Calculated properties

## HfScCu<sub>2</sub>Si<sub>2</sub> in P2<sub>1</sub>/m, +1.2% biaxial strain in the (100) plane
DFT (r2SCAN) results
a: 6.425 angstrom
unit cell dimension b: 3.974 angstrom
unit-cell edge length c: 7.288 angstrom
ρ<sub>calc</sub>: 7.260 g cm⁻³
average nearest-neighbor distance ⟨d<sub>NN</sub>⟩: 2.517 angstrom
distance from copper to the closest atom in its first coordination shell: 2.385 angstrom